Computed values

r2SCAN+rVV10 run on Y6IrBr10 [P-1] finished: Y 4d electron count per atom (filled states) = 1.8, band center ε_4d − E_VBM of occupied Y states = -3.32 eV, Ir 5d electron count per atom (filled states) = 7.8, band center ε_5d − E_VBM of occupied Ir states = -3.09 eV, Br 4p electron count per atom (filled states) = 5.4, band center ε_4p − E_VBM of occupied Br states = -5.18 eV
r2SCAN run on Ca2EuRuO6 [Pc] finished: Eu 5d electron count per atom (filled states) = 1.1, band center ε_5d − E_VBM of occupied Eu states = -3.09 eV, Eu 4f electron count per atom (filled states) = 6.3, band center ε_4f − E_VBM of occupied Eu states = -1.03 eV, Ru 4d electron count per atom (filled states) = 5.5, band center ε_4d − E_VBM of occupied Ru states = -4.23 eV
r2SCAN+U run on Rb2CaPu3O12 [P-1] finished: Rb 4p electron count per atom (filled states) = 6.0, band center ε_4p − E_VBM of occupied Rb states = -9.26 eV, Pu 6d electron count per atom (filled states) = 1.6, band center ε_6d − E_VBM of occupied Pu states = -3.60 eV, Pu 5f electron count per atom (filled states) = 4.8, band center ε_5f − E_VBM of occupied Pu states = -2.04 eV
r2SCAN run on Nb2FePd9 [P4/mmm, no. 123] finished: Nb 4d electron count per atom (filled states) = 4.0, EF-referenced center of mass of the occupied Nb 4d partial DOS = -3.67 eV, Fe 3d electron count per atom (filled states) = 6.4, EF-referenced center of mass of the occupied Fe 3d partial DOS = -3.71 eV, Pd 4d electron count per atom (filled states) = 9.2, EF-referenced center of mass of the occupied Pd 4d partial DOS = -3.74 eV
r2SCAN run on LiTiSn(PO4)3 [R3c] finished: P 3p electron count per atom (filled states) = 1.0, band center ε_3p − E_VBM of occupied P states = -5.28 eV, O 2p electron count per atom (filled states) = 5.0, band center ε_2p − E_VBM of occupied O states = -2.96 eV
r2SCAN+rVV10 run on C18H15NO6 [P-1, no. 2] finished: C 2p electron count per atom (filled states) = 2.7, band center ε_2p − E_VBM of occupied C states = -4.18 eV, H 1s electron count per atom (filled states) = 0.7, band center ε_1s − E_VBM of occupied H states = -5.40 eV, O 2p electron count per atom (filled states) = 4.4, band center ε_2p − E_VBM of occupied O states = -3.48 eV
r2SCAN run on ZrRhIrIn [F-43m, no. 216] finished: In 5s electron count per atom (filled states) = 1.1, EF-referenced center of mass of the occupied In 5s partial DOS = -7.11 eV, In 5p electron count per atom (filled states) = 2.3, EF-referenced center of mass of the occupied In 5p partial DOS = -3.96 eV
r2SCAN+U+rVV10 run on CsWCl6 [R-3, no. 148] finished: Cs 5p electron count per atom (filled states) = 6.0, band center ε_5p − E_VBM of occupied Cs states = -6.71 eV, W 5d electron count per atom (filled states) = 4.1, Cl 3p electron count per atom (filled states) = 5.4, band center ε_3p − E_VBM of occupied Cl states = -2.43 eV
r2SCAN run on Zr2IrAu [P4/mmm, no. 123] finished: Zr 4d electron count per atom (filled states) = 3.1, EF-referenced center of mass of the occupied Zr 4d partial DOS = -2.64 eV, Ir 5d electron count per atom (filled states) = 7.9, EF-referenced center of mass of the occupied Ir 5d partial DOS = -3.49 eV, Au 5d electron count per atom (filled states) = 9.6, EF-referenced center of mass of the occupied Au 5d partial DOS = -5.21 eV
r2SCAN run on Mn4NiIrAl2 [P-4m2, no. 115] finished: Mn 3d electron count per atom (filled states) = 5.6, EF-referenced center of mass of the occupied Mn 3d partial DOS = -3.19 eV, Ni 3d electron count per atom (filled states) = 8.9, EF-referenced center of mass of the occupied Ni 3d partial DOS = -2.09 eV, Ir 5d electron count per atom (filled states) = 8.2, EF-referenced center of mass of the occupied Ir 5d partial DOS = -3.42 eV
r2SCAN run on Co3Ir2 [C2/m, no. 12] finished: Co 3d electron count per atom (filled states) = 7.7, EF-referenced center of mass of the occupied Co 3d partial DOS = -2.92 eV, Ir 5d electron count per atom (filled states) = 8.0, EF-referenced center of mass of the occupied Ir 5d partial DOS = -3.64 eV
r2SCAN run on V6RhIr [Pm-3, no. 200] finished: V 3d electron count per atom (filled states) = 3.9, EF-referenced center of mass of the occupied V 3d partial DOS = -1.93 eV, Rh 4d electron count per atom (filled states) = 8.2, EF-referenced center of mass of the occupied Rh 4d partial DOS = -3.79 eV, Ir 5d electron count per atom (filled states) = 7.8, EF-referenced center of mass of the occupied Ir 5d partial DOS = -4.09 eV